Computed values

amorphous SiO2 with 4.1 OH groups/nm², C atom (in a molecule with no bond to the surface; bonded to 3 H and Hf; C-Hf 2.27 Å) of intact adsorbed HfCp2Me2, coverage = 0.69/nm2
functional: PBEsol ΔSCF on r²SCAN+rVV10 geometries
remark: its lab check passed, but had no case like this; one small patch, and a learned potential made the glass; the surface is metastable, as it has a lower form
core-level C 1s binding energy (from the vacuum level of the adsorbate-free surface, calibrated to one measured line): 288.69 eV